Computed values

1. orthorhombic Sc2ZrN3 (space group Immm): r²SCAN CIELAB lightness L* 37, color coordinate a* 54, CIELAB b* -21, colour coordinate C* (CIELAB) 58
2. rhombohedral Sc2Ir3Si (space group R-3m): r²SCAN CIELAB lightness L* 80, color coordinate a* 0.00, CIELAB b* 0.00, colour coordinate C* (CIELAB) 0.00
3. tetragonal Ba2Pd4PtSb3 (space group P-4m2): r²SCAN CIELAB lightness L* 75, color coordinate a* -6, CIELAB b* 16, colour coordinate C* (CIELAB) 17
4. orthorhombic BaCa2Ir (space group Cmcm): r²SCAN+rVV10 CIELAB lightness L* 75, color coordinate a* -1, CIELAB b* 5, colour coordinate C* (CIELAB) 5
5. rhombohedral Ca2LaPt9 (space group R-3m): r²SCAN CIELAB lightness L* 83, color coordinate a* -1, CIELAB b* 5, colour coordinate C* (CIELAB) 5
6. Sc5Mg2Rh2In (space group P4/mbm): r²SCAN CIELAB lightness L* 76, color coordinate a* 1, CIELAB b* 4, colour coordinate C* (CIELAB) 4
7. orthorhombic ZrTi2Rh2In3 (space group Amm2): r²SCAN CIELAB lightness L* 78, color coordinate a* 1, CIELAB b* 1, colour coordinate C* (CIELAB) 2
8. ScMnB4 (space group P6/mmm): r²SCAN CIELAB lightness L* 75, color coordinate a* -1, CIELAB b* 4, colour coordinate C* (CIELAB) 4
9. HfTaGe (space group Pnma): r²SCAN CIELAB lightness L* 76, color coordinate a* 0.00, CIELAB b* 4, colour coordinate C* (CIELAB) 4
10. Y3Mg3Ag2Zn (space group P-62m): r²SCAN CIELAB lightness L* 84, color coordinate a* 1, CIELAB b* 1, colour coordinate C* (CIELAB) 2
11. monoclinic La3Au4Zn2 (space group C2/m): r²SCAN CIELAB lightness L* 82, color coordinate a* 5, CIELAB b* 12, colour coordinate C* (CIELAB) 13
12. Pd2Pt3Cu4 (space group C2/m): r²SCAN CIELAB lightness L* 85, color coordinate a* 1, CIELAB b* 4, colour coordinate C* (CIELAB) 4
13. tetragonal ScMnCoSi2 (space group I-4m2): r²SCAN CIELAB lightness L* 75, color coordinate a* 1, CIELAB b* 3, colour coordinate C* (CIELAB) 3
14. monoclinic Na2Cu2SnS4 (space group C2/m): r²SCAN CIELAB lightness L* 58, color coordinate a* 9, CIELAB b* 16, colour coordinate C* (CIELAB) 18
15. monoclinic Mg2Cu2Al3 (space group C2/m): r²SCAN CIELAB lightness L* 84, color coordinate a* 3, CIELAB b* -3, colour coordinate C* (CIELAB) 4
16. NaAg2F4 (space group I41/amd): r²SCAN CIELAB lightness L* 31, color coordinate a* 3, CIELAB b* -10, colour coordinate C* (CIELAB) 10
17. trigonal Ba3Au2Zn2Sb4 (space group P-3m1): r²SCAN+rVV10 CIELAB lightness L* 73, color coordinate a* 4, CIELAB b* 5, colour coordinate C* (CIELAB) 6
18. hexagonal Nb3ZnC2 (space group P63/mmc): r²SCAN CIELAB lightness L* 80, color coordinate a* 1, CIELAB b* 4, colour coordinate C* (CIELAB) 4
19. Sc2Rh4ZnIn (space group R-3m): r²SCAN CIELAB lightness L* 73, color coordinate a* 7, CIELAB b* 0.00, colour coordinate C* (CIELAB) 7
20. rhombohedral Sr2RhPt3 (space group R-3m): r²SCAN CIELAB lightness L* 83, color coordinate a* -2, CIELAB b* 8, colour coordinate C* (CIELAB) 8
21. orthorhombic Sr3Ni3Cu (space group Cmcm): r²SCAN CIELAB lightness L* 76, color coordinate a* 2, CIELAB b* 2, colour coordinate C* (CIELAB) 2
22. La3Ni3Ge (space group C2/m): r²SCAN CIELAB lightness L* 79, color coordinate a* 1, CIELAB b* 1, colour coordinate C* (CIELAB) 2
23. Yb2PtGe6 (space group Amm2): r²SCAN CIELAB lightness L* 80, color coordinate a* 1, CIELAB b* 5, colour coordinate C* (CIELAB) 5
24. monoclinic Sc3SiTe2 (space group C2/m): r²SCAN CIELAB lightness L* 68, color coordinate a* 3, CIELAB b* 2, colour coordinate C* (CIELAB) 4